First-principles data

With G0W0 with spin-orbit coupling, we obtain for MgZnTeSe (#160) a calculated bandgap of 2.77 eV.
Calculations on Sr2ZnS3 (#62) with r²SCAN+rVV10 yield a density ρ of 4.00 g/cc, a formation energy ΔE_cp relative to the most competing phases of 28 meV atom⁻¹ and a cohesive energy of the solid of 4.42 eV atom⁻¹.
With r2SCAN meta-GGA, we obtain for Li2ZrTeO6 (#146) an electronic part of the relative permittivity at the r²SCAN level of 3.97.
Calculations on Li2CeAs2 (#164) with r2SCAN meta-GGA yield a compression modulus of 52 GPa.
Calculations on chalcopyrite CdSiAs2 with Boltzmann equation in r²SCAN+rVV10 yield a fractional contribution of intermode tunnelling to κ_ph at T = 300 K from the phonon Boltzmann equation in r2SCAN of 1.54 %, a lattice thermal conductivity anisotropy ratio κ_max/κ_min at 300 K (BTE, r2SCAN) of 1.13, a minimum over directions of the lattice thermal conductivity κ_l at 300 K from r2SCAN Boltzmann transport of 6.83 W/(m K), an average phonon linewidth-to-frequency ratio at 300 K from the Boltzmann transport equation with r2SCAN of 1.01 % and an orientation-averaged phonon thermal conductivity at 300 K from r²SCAN Boltzmann transport calculations of 7.41 W/(m K).
With r²SCANh, we obtain for SiTeS (#14) a calculated direct band gap of 2.96 eV, a calculated fundamental gap including spin–orbit effects of 2.83 eV, a density ρ of 3.32 g/cc and a formation energy ΔE_cp relative to the most competing phases of 23 meV atom⁻¹.
Calculations on SrIn2O4 (Fd-3m) with r2SCAN meta-GGA yield a formation energy from the elements of -2.18 eV atom⁻¹.
Calculations on Rb2Zn5As4 (#63) with Boltzmann equation in r²SCAN+rVV10 yield a fractional contribution of intermode tunnelling to κ_ph at T = 300 K from the phonon Boltzmann equation in r2SCAN of 16.41 %, a lattice thermal conductivity anisotropy ratio κ_max/κ_min at 300 K (BTE, r2SCAN) of 1.42, a minimum over directions of the lattice thermal conductivity κ_l at 300 K from r2SCAN Boltzmann transport of 1.33 W/(m K), an average phonon linewidth-to-frequency ratio at 300 K from the Boltzmann transport equation with r2SCAN of 4.18 % and an orientation-averaged phonon thermal conductivity at 300 K from r²SCAN Boltzmann transport calculations of 1.69 W/(m K).